- Au2Ta5W (space group P-4m2, No. 115): HSE12 (remark: doubtful: it includes the strain energy of another functional's geometry) mixing enthalpy with respect to Pm-3n W3Au and Pm-3n Ta3Au 3.201 meV atom⁻¹